Computed values

An O atom (bonded to 2 In and 2 Zn at 2.01 to 2.23 Å) in non-crystalline In–Ga–Zn oxide with [In]:[Ga]:[Zn] = 2:1:2 (defect-free, quenched sample 2) was studied in HSE06 on r2SCAN geometries (remark: such values missed their lab check; a learned potential made the glass), where its ¹⁷O QCC (C_Q) equals -3.29 MHz.